First-principles data

## tetragonal La2Ni2GeSi (space group P4mm), In substituting for Si (InSi), 1 in every 4 substituted
r²SCAN+rVV10 results
substitution energy: 0.84 eV

## L12 PdCu3, vanadium substituting for Pd, 1 in every 8 substituted
AM05 results
remark: doubtful: it includes the strain energy of another functional's geometry
substitution energy: 1.52 eV

## hexagonal Zr6IrSn2 (space group P-62m), Bi substituting for Sn (BiSn), 1 in every 6 substituted
HSE06 results
substitution energy: 0.23 eV

## tetragonal NbIr (space group P4/mmm), W substituting for Ir (WIr), 1 in every 16 substituted
PET-OMat-S (machine-learned potential) results
substitution energy: 2.10 eV

## hexagonal SrNiCuSi (space group P-6m2), Ag substituting for Cu (AgCu), 1 in every 8 substituted
r²SCAN+rVV10 results
substitution energy: 0.63 eV

## L10 VIr (space group P4/mmm), As substituting for vanadium (As_V), 1 in every 16 substituted
HSE06 results
substitution energy: 0.36 eV

## CsRbLa2O4 (space group P-6m2), Hf substituting for La, 1 in 8
SevenNet-0 (machine-learned potential) results
substitution energy: -0.38 eV

## Sr2PdSn3 (space group Fmmm), Li substituting for Pd, 1 in 4
rSCAN results
remark: doubtful: it includes the strain energy of another functional's geometry
substitution energy: 0.41 eV

## monoclinic Rb2Po3 (space group Cc), Ba substituting for Rb (BaRb) (site 2 of 2), 1 in every 12 substituted
vdW-DF results
remark: doubtful: it includes the strain energy of another functional's geometry
substitution energy: -1.46 eV

## hexagonal Sc6CrTe2 (space group P-62m), Se substituting for Te (SeTe), 1 in every 6 substituted
r²SCAN+SOC results
remark: doubtful: it includes the strain energy of another functional's geometry
substitution energy: -0.50 eV

## orthorhombic ZrZnInAl (space group Pmmm), Co substituting for Zn (CoZn), 1 in every 8 substituted
LDA results
remark: doubtful: it includes the strain energy of another functional's geometry
substitution energy: 0.80 eV

## Sc3Bi2Se (space group C2/m), Pb substituting for Bi (site 2 of 3), 1 in 12
r²SCAN results
substitution energy: 0.41 eV

## tetragonal MnCo2Si (space group P4/mmm), As substituting for Si (AsSi), 1 in every 8 substituted
PBEsol results
substitution energy: 1.33 eV

## chalcopyrite AgInSe2 (space group I-42d), Ni substituting for Ag, 1 in 8
PET-OMat-S (machine-learned potential) results
substitution energy: 0.71 eV

## diamond cubic elemental silicon (space group Fd-3m), Ir at a substitutional site (IrSi), 1 in every 54 substituted
LDA results
remark: doubtful
substitution energy: 0.29 eV

## Ca2RuZn3 (space group R-3m), Zr substituting for Ca, 1 in 8
optB86b-vdW results
remark: doubtful: it includes the strain energy of another functional's geometry
substitution energy: 0.12 eV